DFT results

Q: What does SCAN give for CoCuAs4 (P-1, No. 2)?
A: The density of states within about 0.4 eV of the Fermi level is 0.249 states/eV per atom.

Task: estimate the DFT-r2SCAN result for Mn2SbAs (P-6m2) (1 + 1 superlattice).
Answer: density of states within about 0.4 eV of the Fermi level 0.464 states/eV per atom, spin polarisation near the Fermi level 3.62 % and largest spin moment on one atom 3.253 μB

Q: What does DFT-PBEsol give for a sheet of MoSe2?
A: The electron affinity is 3.78 eV.

Task: estimate the optB88-vdW result for C15 CaIr2.
Answer: density of states within about 0.4 eV of the Fermi level 0.879 states/eV per atom